DFT results

* aqueous half-reaction [Cu(C3H6NO3)(H2O)4]⁺ + e⁻ ⇌ [Cu(C3H6NO3)(H2O)2] + 2 H2O, ligand, in any protonation state: L-serinate: PBE0-D3(BJ)/SMD//B3LYP-D4 with 12 explicit outer waters (remark: the method's mean absolute error on like measurements is 0.19 V) standard-state reduction potential referenced to SHE 0.06 V
* otherwise unpassivated Si(001)-(2×1), reaction C2H5* → H* + C2H4(g) (β-hydride elimination; the group's β H atom goes to a surface Si atom that is two bonds from its site) at the two atoms of one dimer (Si-C2H5 and Si-H), 2.36 nm² cell: rev-vdW-DF2//r²SCAN+rVV10 (remark: not checked against measurements; a state with two lone dangling bonds may have a lower, spin-polarized form) E<sub>rxn</sub> to fully separated products 1.96 eV, ΔE<sub>rxn</sub> (adsorbed products, before desorption) 1.28 eV, ΔE<sub>des</sub> of the gaseous product 0.68 eV
* the reaction AlH3(N(CH3)3)* → AlH3* + N(CH3)3* on Al/Sc-terminated Al3Sc(111) precovered with 10.3 Sc per nm², 1.16 nm² cell: harmonic transition-state theory on r²SCAN+rVV10//rev-vdW-DF2 (remark: the same calculation in rev-vdW-DF2 missed its lab check on clean surfaces' barriers; may include the slab's own magnetism; it may split as it lands; may be too fast, as any rise to the separated fragments isn't counted; further bonds break past the saddle) log₁₀ of the forward rate constant k<sub>f</sub> (s⁻¹) at 200 °C 8.2, log₁₀ of the forward rate constant k<sub>f</sub> (s⁻¹) at 300 °C 9.2, log₁₀ of the forward rate constant k<sub>f</sub> (s⁻¹) at 400 °C 10.0
* monoclinic InGaZnO<sub>4</sub> [#10], magnesium on the zinc site paired with a zinc vacancy (Mg<sub>Zn</sub>–V<sub>Zn</sub>), Ga and Zn ordered in rows, charge -1, spin 1/2, about C1 symmetry, nucleus: O with 1 Ga at 1.89 Å and 1 Zn at 1.99 Å, with the most spin: HSE (remark: this charge is never the stable one) principal component of A(¹⁷O) with the smallest absolute value 78.6 MHz, intermediate-magnitude principal value of the ¹⁷O hyperfine tensor 79.8 MHz, largest-magnitude principal value of the ¹⁷O hyperfine tensor -301 MHz, core correction A<sub>1c</sub> to the ¹⁷O Fermi-contact hyperfine coupling 109 MHz
* Ag_Cu substitutional defect in amorphous Cu<sub>50</sub>Zr<sub>50</sub>, mean over sites: PBEsol on r²SCAN geometries (remark: not checked against measurements; a learned potential made the glass) energy of substitution with Ag and Cu chemical potentials taken from the bulk elements 0.47 eV
* clean monoclinic HfO<sub>2</sub>(-111), ordered monolayer of the alcohol C8H18O (R-OH → RO* + H*, R = octyl, H* on a surface anion), 4.58 molecules per nm², 2 per cell: optB88-vdW on rev-vdW-DF2 geometries (remark: not checked against measurements; protons moved, so the layer isn't quite the equation's product) grafting energy per molecule from the vapour onto the ungrafted surface (favourable when negative) -2.27 eV
* wurtzite AlN, V<sub>Al</sub>-mediated Ga<sub>Al</sub> diffusion, path: the lowest for long-range travel within one plane, charge -3: GGA-PBEsol (remark: a rival form or path lies close; not checked against measurements) minimum eigenvalue of ΔP<sub>ij</sub> = P<sub>ij</sub>(saddle) − ⟨P<sub>ij</sub>(ground state)⟩, averaged over orientations, P being the elastic dipole tensor (positive for expansion) -13.6 eV, intermediate principal value of the saddle-point elastic dipole tensor relative to the orientation-averaged ground state (positive = expansive) -1.6 eV, ΔP<sub>max</sub>, largest principal elastic dipole of the transition state after subtracting the orientation-averaged ground-state dipole (positive for dilatation of the crystal) 3.7 eV
* c-[C(C(C)(CH<sub>2</sub>))CCHC(CH<sub>2</sub>)CHCH]* + O* → c-[C(C(C)(CH<sub>2</sub>))CCC(CH<sub>2</sub>)CHCH]* + OH* on Ru(10-15): optB88-vdW//rev-vdW-DF2 (remark: the same calculation in rev-vdW-DF2 missed its lab check; a lower minimum lies just before the saddle) E<sub>act</sub> vs. separately adsorbed reactants 1.54 eV
* decomposition of adsorbed Ti(CH<sub>3</sub>CH(CH<sub>3</sub>)O)(NH<sub>3</sub>) to adsorbed Ti(NH<sub>3</sub>) and CH<sub>3</sub>CH(CH<sub>3</sub>)O species on the N/Ti-terminated (100) surface of TiN: RPBE//rev-vdW-DF2 (remark: this method puts whole depositions too far uphill) ΔE<sub>r</sub> (each adsorbed species calculated separately) 1.10 eV
* solution-phase reaction H<sub>2</sub>O + Si(OH)<sub>3</sub>(CH<sub>2</sub>Cl) → CH<sub>3</sub>Cl + Si(OH)<sub>4</sub> (solvent: water), undissociated molecules at 1 mol/L in pure water, no explicit solvent: ωB97M-V/SMD//B3LYP-D4 (remark: checked against only a few measurements) change in Gibbs energy on reaction at 25 °C -112.2 kJ mol⁻¹, reaction energy (electronic, no ZPE or thermal corrections) -100.8 kJ mol⁻¹
* elementary step CH<sub>3</sub>CH* → CH<sub>3</sub>C* + H* on the N-terminated (10-11) surface of ε-phase TaN: r²SCAN+rVV10//rev-vdW-DF2 (remark: not checked against measurements) ΔE<sub>r</sub> (each adsorbed species calculated separately) -0.73 eV
* (110) surface of molybdenum with a 2×1 superstructure of oxygen in threefold hollows at half-monolayer coverage, Cl atom (in Cl4Si2; bonded to Si; one of 4 alike) of reacted Si2Cl6 (split into Cl4Si2 (on O) and 2 × Cl (on Mo)), coverage 0.89 per nm²: r²SCAN+rVV10 (remark: other products may be lower) d(Cl–Si) 2.04 Å, vertical offset Δz from the highest non-H atom of the pre-adsorption surface 2.3 Å